Calculated properties

formula; symmetry; system; method; remark; result
Zr2InN; No. 11; O on the N site, sublattice concentration 1/8; LDA; -; density of states within about 0.4 eV of the Fermi level 0.544 states/eV per atom
BaCF; C2/m; (010) surface, 4.3 Å film; PBEsol; -; ionization energy 4.32 eV
AlB3N4; P-43m; -; HSE06; -; "calculated widest gap near the Fermi level 4.968 eV; calculated gap between filled and empty levels 4.968 eV"
Sn4SiGe3; Pmm2; neutral Sn vacancy (site 4 of 4), 32-atom cell, from the pure elements; rev-vdW-DF2; doubtful: it includes the strain energy of another functional's geometry; defect formation energy 0.08 eV
Y3Se2; R-3m; neutral Y vacancy (3-fold site), 35-atom cell, Y-rich; r2SCAN; -; defect formation energy 2.09 eV
InGeO3; P-31m; (10-10) surface, 4.6 Å film; HSE06; -; electron affinity 3.71 eV
MgCu6Al; P-6m2; neutral C interstitial, 24-atom cell, from the pure elements; r2SCAN; -; defect formation energy 2.35 eV
Be2CuGaS4; No. 121; Si on the Ga site, sublattice concentration 1/4; HSE06; -; "calculated widest gap near the Fermi level 2.475 eV; calculated gap between filled and empty levels 0.000 eV"
BaSr; -; (001) film, about 10 Å thick, with Ca for the outermost Sr; HSE06; -; calculated band gap 0.00 eV
In2GeS; I-42d; (110) surface, 4.2 Å film; WC; -; electron affinity 3.59 eV
NiAgCu2 (11-20) surface; No. 166; film thickness 5.2 Å; LDA; -; calculated band gap 0.00 eV
Pb3SSe2 (010) surface; No. 11; film thickness 8.5 Å; HSE06; -; electron affinity 3.19 eV